## ZnMn2Te3 (P-3m1), uniaxial strain ∥ [0001]: -1%
DFT-r2SCAN results
density of states within about 0.2 eV of the Fermi level: 0.442 states/eV per atom
spin polarisation near the Fermi level: 10.38 %
largest spin moment on one atom: 4.181 μB

## ScPb2BiS6 (Fm-3m), on the lattice of ScPb2TaS6
DFT-PBE results
density of states within about 0.2 eV of the Fermi level: 0.445 states/eV per atom

## Sn2TiSe6 (R-3), -1% biaxial strain parallel to (0001)
vdW-DF2 results
density of states within about 0.2 eV of the Fermi level: 0.627 states/eV per atom
energy relative to the unstrained cell: 1.060 meV/atom
mean in-plane stress, positive in tension: -0.672 GPa

## VTiHfN3 (P3m1), -0.8% biaxial strain parallel to (11-20)
DFT-PBE results
remark: doubtful
density of states within about 0.2 eV of the Fermi level: 0.509 states/eV per atom
energy relative to the unstrained cell: 2.176 meV/atom
mean in-plane stress, positive in tension: -4.345 GPa

## Sb2RuFeO6 (C2/m)
DFT-r2SCAN results
density of states within about 0.2 eV of the Fermi level: 0.337 states/eV per atom
spin polarisation near the Fermi level: -82.84 %
largest spin moment on one atom: 3.878 μB

## TiSSe, sheet, +2.4% uniaxial strain in its plane, at right angles to a shortest lattice vector
revPBE results
remark: doubtful
density of states within about 0.2 eV of the Fermi level: 0.139 states/eV per atom

## ordered PtGe0.25Si0.75 (Pm)
DFT-r2SCAN results
density of states within about 0.2 eV of the Fermi level: 0.214 states/eV per atom

## TaNbZr2Si4 (Pmmm), at 2.5 GPa
DFT (LDA) results
density of states within about 0.2 eV of the Fermi level: 0.475 states/eV per atom

## Sr2FeNbO6 (P4/mmm)
DFT-PBE results
density of states within about 0.2 eV of the Fermi level: 0.269 states/eV per atom
spin polarisation near the Fermi level: -43.00 %
largest spin moment on one atom: 3.311 μB

## WRb2Cl6 (Fm-3m)
PW91 results
density of states within about 0.2 eV of the Fermi level: 1.341 states/eV per atom

## Pb3C2Ge (Imm2)
r2SCAN+rVV10 results
density of states within about 0.2 eV of the Fermi level: 0.154 states/eV per atom

## ordered RuGe0.25Si0.75 (Pm)
r2SCAN+rVV10 results
density of states within about 0.2 eV of the Fermi level: 0.640 states/eV per atom